First-principles data

Task: estimate the WC result for Cs2LiFeCl6 [Fm-3m] (remark: not the ground state).
Answer: effective mass of electrons 2.91 m₀

Task: estimate the PBEsol result for HgMoIr2 intermetallic [P4/mmm, no. 123] (remark: without LO-TO splitting).
Answer: highest optical phonon frequency at Γ 240 1/cm

Q: What does LDA give for zinc platinum oxide (Zn2PtO4) [Cmmm, no. 65]?
A: The calculated E_gap is 1.49 eV.

Q: What does AK13 give for ordered Mg0.8Zn0.2S [R3m, no. 160] (+1.5% uniaxial strain along [11-20])?
A: The effective mass of electrons is 0.45 m₀.

Task: estimate the PBEsol result for PoSe3 [Im-3m, no. 229] (+1.5% biaxial strain in the (001) plane) (remark: doubtful).
Answer: ΔE vs. the undeformed cell 4.521 meV/atom

Q: What does LDA give for silver germanide (Ag2Ge3) [P6_3/mmc, no. 194] (remark: doubtful)?
A: The density of electronic states g(E) within roughly 0.2 eV on either side of the Fermi level is 0.484 states/eV per atom.

Q: What does r²SCAN give for Bi2GeO5 [Cmc21] (+1% biaxial strain in the (100) plane)?
A: The harmonic mean of the directional hole effective masses is 1.503 m₀, the ΔE vs. the undeformed cell is 0.713 meV/atom and the mean in-plane stress (negative in compression) is 1.053 GPa.

Task: estimate the HSEsol result for D022-Al3Mg.
Answer: calculated E_gap 0.00 eV

Task: estimate the LDA result for HgZnSi2P4 [I-4, no. 82] (remark: doubtful).
Answer: effective mass of electrons 0.33 m₀

Task: estimate the SOGGA result for barium strontium lead selenide (BaSrPb2Se4) [P2/m, no. 10].
Answer: shear modulus (VRH average) 25.70 GPa, VRH-averaged elastic modulus E 65.57 GPa, Poisson's ratio (Hill) 0.276, longitudinal sound speed in the polycrystalline material 3.556 km/s and transverse elastic wave velocity in the polycrystal 1.978 km/s

In experiments on unstrained MnSn2 (tetragonal, I4/mcm), the ordered moment is 2.33 μB (for Mn, 4.2 K).
Q: What does PBEsol give for MnSn2 [I4/mcm] (+1.2% biaxial strain in the (110) plane)?
A: The density of electronic states g(E) within roughly 0.2 eV on either side of the Fermi level is 0.551 states/eV per atom, the spin polarization near the Fermi level is -29.48 %, the highest spin moment of any atom is 2.325 μB, the ΔE vs. the undeformed cell is 3.200 meV/atom and the mean in-plane stress (negative in compression) is 2.425 GPa.

Q: What does r²SCAN give for Cs4Sn2Cl4IBr3 [Amm2]?
A: The average volume per atom is 40.8 Å^3/atom.

Q: What does HSE06 give for CsCl-type LaP?
A: The density of electronic states g(E) within roughly 0.2 eV on either side of the Fermi level is 0.185 states/eV per atom.

Task: estimate the PBEsol result for Cd4S2SeTe [P3m1] (remark: without LO-TO splitting).
Answer: highest optical phonon frequency at Γ 285 1/cm

Task: estimate the MS-B86bl result for FeCo2Ni9 intermetallic [P4/mmm, no. 123] (at 4 GPa).
Answer: calculated E_gap 0.00 eV

Q: What does SevenNet-0 (machine-learned potential) give for TiLa4TeSe2 [I4/mmm, no. 139]?
A: The average volume per atom is 31.9 Å^3/atom.